First-principles data

| crystal | space group | system | functional | avg. 1NN radial relaxation around the defect (+ outward, − inward) [Å] | maximum host-atom displacement [Å] |
|---|---|---|---|---|---|
| trigonal ordered K$_{1.5}$Na$_{0.5}$MoO$_4$ | P$\bar{3}$m1 | neutral O-site vacancy (2-fold site), calculated in a cell of 42 atoms | DFT-HSE06 | 0.066 | 0.309 |